DFT results

[PBEsol] (110)-oriented AlZrC2 surface [P4/mmm], 6.8 Å thick film: vacuum work function = 4.29 eV
[rev-vdW-DF2] MgP2SnS6 [C2], two-dimensional structure, 1L nanosheet: directionally averaged hole effective mass (harmonic mean) = 0.824 m_e
[PBE+D3(BJ)] TiPBr [Pmmn], two-dimensional structure, 1L nanosheet: vacuum work function = 5.45 eV
[LDA] Ga4Al2PAs5 [P3m1], Ti substituting for Ga (site 4 of 4), 1 in 12: net spin magnetization integrated over the cell = 0.982 μB, largest local magnetic moment (spin contribution) = 0.586 μB
[HSE06@PBE] (100)-oriented LiAgS surface [Cmcm], 6.8 Å thick film: computed Eg (direct) = 3.183 eV
[PBEsol] TiTaSi4 [F222], (110) surface, 4.1 Å film: E_surf = 2.48 J m⁻²
[PBE] (110)-oriented PdCo2Fe surface [P4mm], 5.6 Å thick film: E_surf = 2.00 J m⁻²
[WC] HfC, slab cut parallel to the (001) plane, slab thickness of about 12 Å: vacuum work function = 4.22 eV
[vdW-DF-cx] (11-20)-oriented ordered Ga0.6Al0.4As0.8Sb0.2 surface [R3m], 8.2 Å thick film: ionisation energy = 4.93 eV
[r2SCAN] CuSnO2 [P4mm], substitutional lithium impurity at the copper site (Li_Cu), on 1 of 8 sublattice sites (remark: doubtful): electronic density of states near the Fermi level (within about 0.4 eV) = 0.410 states/eV per atom
[PBEsol] AgMg [R-3m], neutral silver-on-magnesium antisite (Ag_Mg), supercell of 32 atoms: mean outward displacement of first-shell atoms from the defect site = -0.030 Å, maximum host-atom displacement = 0.074 Å
[PBE] (110)-oriented CsCl-type CsH surface, 8.2 Å thick film: E_surf = 0.15 J m⁻²
[revPBE] BN [P-6m2] (remark: doubtful: it includes the strain energy of another functional's geometry): E_form = -1.16 eV per atom [measured: BN (c-BN (cubic)): formation enthalpy -266.8 kJ/mol (298 K, fluorine bomb calorimetry)]
[PBE] inverse perovskite Ba3PbO [Pm-3m]: E_form = -1.38 eV per atom
[PBEsol] (010)-oriented ordered MoGe0.5Si1.5 surface [Amm2], 4.6 Å thick film: vacuum work function = 4.31 eV
[r2SCAN] Fe6PtMn [P4/mmm]: electronic density of states near the Fermi level (within about 0.4 eV) = 0.715 states/eV per atom, spin polarisation near the Fermi level = -45.15 %, largest local magnetic moment (spin contribution) = 3.168 μB